Simulation summary

According to rev-vdW-DF2//r²SCAN+rVV10, the reaction C4H10N* → C4H9N + H* at a full inhibitor layer of butylamine (bound by BuNH2 → C4H10N* + ½ H2; 6.1 per nm²) on clean (111) facet of Cu (1.48 nm² supercell) (remark: r2SCAN+rVV10 missed its lab check on layers' densities and losses) has an activation barrier of 1.11 eV, a reaction energy (to the adsorbed products) of 0.59 eV, a reaction energy (to the separated products) of 1.33 eV and a desorption energy of the gaseous product of 0.74 eV.

According to r²SCAN+rVV10, the etch step PF3(g) → F (on 1 Si) + PF2 (on 1 N), with the surface's N-Si and N-Si parted (PF3 breaking its P-F bond) on clean β-Si₃N₄(10-10) surface (1.32 nm² surface cell) (remark: not checked against measurements; no saddle was found; the barrier from the intact adsorbed state is unknown) has an activation barrier (from the start of the path) of 0.00 eV.

According to r²SCAN+rVV10, the reaction Cl* + H* → HCl(g) (recombinative desorption) at the two atoms of one dimer (Si-Cl and Si-H) on otherwise clean Si(001)-2×1, strained by +3.0% in its plane (2.51 nm² cell) (remark: this method missed its lab check on barriers; a bare dimer is flat rather than buckled in some state; no saddle was found; on this stretched face a flat dimer may be lower) has an activation barrier of 2.94 eV.

According to r²SCAN+rVV10, the reaction O-H* + MoOCl4 → O-MoOCl3* + HCl on amorphous Ta₂O₅ with 4.7 OH/nm² (1.27 nm² supercell) (remark: this method missed its lab check on barriers; a lower path may exist; a proton moves first, over the path's highest saddle; includes a surface proton's move; one patch of a glass that a learned potential made; other bonds change too; the slab has a lower form) has an activation barrier (from the adsorbed state) of 0.24 eV.

According to r²SCAN+rVV10, the reaction Zr(NMe2)4 → Zr(NMe2)3* + NMe2* (Zr(NMe2)4 = tetrakis(dimethylamido)zirconium) on clean TiN(100) surface (1.16 nm² supercell) (remark: this method missed its lab check on barriers; crowded by its periodic images) has an activation barrier (from the adsorbed state) of 1.20 eV and a transition-state energy (relative to the separated reactants) of -1.99 eV.

According to HSE06-D3(BJ)//r²SCAN+rVV10, the reaction Cl* + H* → HCl(g) (recombinative desorption) at the two atoms of one dimer (Si-Cl and Si-H) on H-precovered Si(001)-(2×1), reaction site excepted, with one C atom in the subsurface directly under the site (2.36 nm² surface cell) (remark: r2SCAN+rVV10 missed its lab check on barriers; no saddle was found) has an activation barrier of 3.16 eV.

According to rev-vdW-DF2 on r²SCAN+rVV10 geometries, the reaction Si-CH3 + CH3OH → Si-OCH3 + CH4 of one molecule with one Si-CH3 bond in amorphous Si₃₆N₂₂C₂₈H₅₄ (SiCN:H, [H] = 39 at.%) (via the lowest-energy TS located among the bonds studied) (remark: barely checked against measurements; the glass is a bond-switching model; probably about 0.2 eV too low, to judge by coupled cluster on molecules) has an activation barrier (from the molecule's lowest state beside the bond) of 1.61 eV.

At the rev-vdW-DF2//r²SCAN+rVV10 level, the reaction [C6H12BO2]* + MoCl5 → Cl* + [C6H12BO2]MoCl4* at a full inhibitor layer of pinacolborane (bound by HBpin → BC6H12O2* + ½ H2; 2.6 per nm²) on clean (110) facet of Mo (1.54 nm² supercell) (remark: not checked against measurements; from a constrained structure, not a true saddle; the adsorbed precursor is ionized, so this holds only at about one per cell) shows an activation barrier (from the adsorbed state) of 3.72 eV.

At the HSE06-D3(BJ)//r²SCAN+rVV10 level, the reaction Si2H6(g) → Si2H5* + H* (dissociative adsorption) at the two atoms of one dimer (bare Si and bare Si) on uncovered Si₀.₂₅Ge₀.₇₅(001) growth surface with 2×1 surface symmetry (2.51 nm² surface cell) (remark: r2SCAN+rVV10 missed its lab check on barriers; one random arrangement of the alloy) shows an activation barrier (from the adsorbed state) of 0.18 eV, a transition-state energy (relative to the separated reactants) of -0.51 eV, a reverse barrier of 2.12 eV and an overall barrier (largest rise from any state to a later one) of 0.18 eV.

At the HSE06-D3(BJ)//r²SCAN+rVV10 with a ωB97M-V cluster correction level, the reaction N-H* + AlMe3 → N-AlMe2* + CH4 (first ligand exchange) on α-cristobalite SiO2(101) with 4.9 NH2 per nm² (1.63 nm² cell) (remark: r2SCAN+rVV10 missed its lab check on barriers; the surface is metastable, as it has a lower form) shows an activation barrier (from the adsorbed state) of 1.40 eV, a transition-state energy (relative to the separated reactants) of -0.14 eV and a reverse barrier (from the adsorbed products) of 1.59 eV.

According to rev-vdW-DF2 on r²SCAN+rVV10 geometries, the reaction Si-O + HF → Si-F + H-O of one molecule with one Si-O bond in organosilica glass (SiCOH) with Si:CH3 = 3:2 (model composition Si₂₇C₁₈O₄₅H₅₄) (via the lowest-energy TS located among the bonds studied) (remark: barely checked against measurements; the glass is a bond-switching model; probably about 0.2 eV too low, to judge by coupled cluster on molecules) has an activation barrier (from the molecule's lowest state beside the bond) of 0.92 eV.

According to rev-vdW-DF2//r²SCAN+rVV10, the reaction Ru(C5H5)(C5H4)* + H2 → RuH(C5H4)* + CpH on Cu2O(100) with 5.6 bridging OH per nm² (a model of copper's native oxide), carrying the product of RuCp2 → C10H9Ru* + H* (by C-H scission, and then H2O leaves to the gas, taking the surface's OH with it) (1.43 nm² supercell) (remark: not checked against measurements; the precursor's own reaction is doubtful) has an activation barrier (from the adsorbed state) of 1.58 eV, a transition-state energy (relative to the separated reactants) of 1.50 eV, a reaction energy (from the separated reactants to the adsorbed products) of 1.28 eV, a reaction energy (from the separated reactants to the separated products) of 2.37 eV and a desorption energy of the gaseous product of 1.10 eV.

According to HSE06-D3(BJ)//r²SCAN+rVV10, the reaction O-H* + SiPh(OMe)3 → O-SiPh(OMe)2* + MeOH (first ligand exchange) on m-HfO₂(-111) surface with mixed hydroxylation, 2.3 bridging and 2.3 terminal OH per nm² (1.31 nm² surface cell) (remark: r2SCAN+rVV10 missed its lab check on barriers; a higher saddle may lie on the way; the saddle covers only a later part of the step) has an activation barrier (from the start of the path) of 0.79 eV, a transition-state energy (relative to the separated reactants) of -1.79 eV, a reverse barrier (from the adsorbed products) of 1.62 eV and an overall barrier (largest rise from any state to a later one, desorption included) of 1.15 eV.

At the r²SCAN+rVV10 level, the reaction MoCl5 → MoCl4* + Cl* on clean (110) facet of W (1.13 nm² supercell) (remark: this method missed its lab check on barriers; a lower, reacted state exists) shows an activation barrier (from the adsorbed state) of 0.03 eV.

At the HSE06-D3(BJ)//r²SCAN+rVV10 level, the reaction H* + H* → H2(g) (recombinative desorption) at neighbouring atoms of two dimers in one row (Si-H and Si-H) on otherwise clean Si₀.₅Ge₀.₅(001)(2×1) of an unrelaxed epilayer lattice-locked to silicon, −2.0% biaxial strain (2.36 nm² surface cell) (remark: r2SCAN+rVV10 missed its lab check on barriers; a higher saddle may lie on the way; its electronic state is in doubt; one random arrangement of the alloy) shows an activation barrier of 2.77 eV and a reverse barrier (from the adsorbed products) of 0.98 eV.

According to r²SCAN+rVV10, the etch step (*Ge)GeF3 + HF(g) → *GeH + GeF4(g) (HF breaking the last Ge-Ge back bond; once the site has reacted with 2 F2) on (100) germanium with a 2×1 dimer reconstruction and every dimer atom singly F-terminated (1.28 nm² surface cell) (remark: this method missed its lab check on barriers; a higher saddle may lie on the way) has an activation barrier (from the adsorbed state) of 1.95 eV and a transition-state energy (relative to the separated reactants) of 1.30 eV.